First-principles data

a mean-field microkinetic model on optB88-vdW//rev-vdW-DF2 (worse than guessing on published processes) run on thermal ALD of Ru on Ru(0001) from Ru(chd)(CO)3, then O2, then NH3, doses: 10 Pa for 2 s then 100 Pa for 10 s then 100 Pa for 10 s, with 5 s purges, chd: 1,3-cyclohexadiene (remark: this model missed its lab check; the model has no sink for the precursor's carbon, so any that stays limits growth; unlimited, CVD-like growth from an endless supply of gas) finished: net number of Ru atoms deposited per unit area per cycle at 100 °C = 8.2 atoms/nm²